First-principles data

According to r2SCAN+rVV10, a (111) slab of AuCu3-type YIn3 (No. 221) (10.5 Å thick) (remark: doubtful: it includes the strain energy of another functional's geometry) has a γ_surf of 0.89 J/m².
According to DFT (LDA), a (11-20) slab of trigonal ordered Cd0.5Hg0.5Se (No. 156) (8.7 Å thick) (remark: doubtful: it includes the strain energy of another functional's geometry) has a γ_surf of 0.32 J/m².
According to MACE-MPA-0 (machine-learned potential), tetragonal Mg4Sb2O (No. 139) has a formation energy of -1.01 eV atom⁻¹.
According to optB88-vdW, monoclinic VSnSe4 (No. 10) has a total magnetic moment per atom of 0.12 μB/atom.
At the GFN1-xTB (tight binding) level, trigonal B6N3AsP2 (No. 157) shows a hole effective mass mh* harmonically averaged over directions of 0.343 m_e, a G_VRH of 157.3 GPa, a VRH Young's modulus of 377.9 GPa, a highest phonon frequency at q = 0 for the cell used in the calculation of 956.4 cm⁻¹, a B2NP–B2NAs mixing energy (P3m1 endmembers as reference) of 15.74 meV per atom and a ν (Hill average) of 0.201.
According to DFT (r2SCAN), HfSnO4 (Cmmm) (under +1.6% of biaxial strain in the (100) plane ({110} on the underlying tetragonal axes)) has a computed widest gap in the density of states around EF of 2.636 eV and a computed electronic gap between occupied and empty levels of 2.636 eV.
According to DFT-PBE, trigonal InGa5N6 (No. 156) has a lattice parameter a of 3.275 Å and a cell parameter along the c axis of 16.09 Å.
At the hybrid DFT (HSE06) level, a sheet of trigonal ordered In0.5Ga0.5Se (No. 164) (1L) (remark: doubtful) shows an electron affinity χ of 4.05 eV.
At the DFT (LDA) level, a (11-20) slab of beta-NaS (No. 194) (11.3 Å thick) shows an electron affinity χ of 2.99 eV.
According to SevenNet-l3i5 (machine-learned potential), Ca4CTeI2 (C2/m) has a bulk modulus B0 of 22 GPa.
At the DFT-PBEsol level, a neutral Si-on-Ge antisite (next to 2 Ge, 3 Si and 5 W) in WGeSi (Amm2) (24-atom cell) shows a mean radial displacement of the defect's first coordination shell (positive outward) of -0.021 Å and a max. displacement of host atoms of 0.027 Å.
According to DFT (LDA), Fe substituting for Co in CoAgCu2 (P3m1) (25% Fe) has a density of states within about 0.4 eV of the Fermi energy of 0.724 states/eV per atom, a spin polarisation near the Fermi level of -50.96 %, a net μ_spin per cell of 7.829 μB and a maximum site-projected spin moment of 2.735 μB.
At the DFT-PBEsol level, a (110) slab of fluorite-type TiH2 (7.8 Å thick) shows a density of states within about 0.2 eV of the Fermi energy of 0.497 states/eV per atom.
According to DFT-PBEsol, an Al atom occupying a Pb lattice site (Al(Pb)) in cubic PbNbO3 (No. 221) (site fraction 1/8) (remark: doubtful) has an energy of substitution of 0.25 eV.
According to DFT-PBEsol, monoclinic In2Al5AsSbP5 (No. 8) has a V/N of 23.2 Å³/atom.
According to PW91, a (11-20) slab of trigonal ordered Ga0.5Al0.5P (No. 156) (7.8 Å thick) (remark: doubtful: it includes the strain energy of another functional's geometry) has a γ_surf of 0.77 J/m².